DFT results

Within PBEsol, Nb substituting for Ti (11-fold site) in HfTi3O8 in Cm (16.7% Nb) (remark: doubtful: the moment doesn't fit the electron count, so bands are partly filled on this k-mesh) is found to have a net spin moment of the cell of 0.555 μB and a largest spin moment on one atom of 0.156 μB.
Within PBE+D3(BJ), Bi$_\text{Si}$ in β-SiC (1 out of 16) (remark: doubtful) is found to have a net spin moment of the cell of 0.396 μB and a largest spin moment on one atom of 0.026 μB.
Within LDA, Li$_\text{C}$ (site 1 of 2) in graphite (C) in P6$_{3}$/mmc, #194 (doped with 2.08% lithium) (remark: doubtful: the cell's symmetry or starting geometry may have kept it from a lower structure) is found to have a net spin moment of the cell of 2.992 μB and a largest spin moment on one atom of 0.249 μB.
As$_\text{Se}$ (next to 3 Bi) in MnBi$_{2}$Se$_{2}$Te$_{2}$ in P1, #1 (1 out of 8) was studied in LDA (remark: doubtful: the moment doesn't fit the electron count, so bands are partly filled on this k-mesh), where its net spin moment of the cell equals 0.632 μB and its largest spin moment on one atom equals 4.479 μB.